Calculated properties

## ZrO(TeO3) (space group P21/c)
r2SCAN+D4 results
density: 6.02 g/cm³
energy above competing phases: 33 meV/atom

## Ga-doped Ge (10^19.7 cm⁻³) grown at 800 °C
VASP (PBEsol with hybrid band edges) results
remark: an upper limit
log10 of the compensating charge per cm³: 12

## GaSb, doped with 10^20.37 cm⁻³ Zn, grown at 700 °C with anion share 1 and 10^−1 bar of hydrogen, annealed at 400 °C
Our DFT code (r2SCAN) results
remark: in holes, at the solubility limit
log10 of the doping limit per cm³: 20.80

## tetragonal cesium rhodium phosphide CsRh₂P₂ (space group I4/mmm, no. 139), (001) surface plane, a different cut
DFT-r2SCAN results
surface energy: 0.62 J/m2